crystal  case  method  net atomic charge of osmium in the Hirshfeld scheme [e]  net atomic charge of oxygen in the Hirshfeld scheme [e]  minimum Hirshfeld charge on a single Cl atom [e]  maximum Hirshfeld partial charge among the Cl atoms [e]  Hirshfeld spin population on the Os atom  Hirshfeld spin population on the O atom
gaseous OsOCl4⁻  doublet, anion of: tetrachlorooxoosmium  ωB97X-D3(BJ)  0.39  -0.24  -0.36  -0.21  0.60  0.33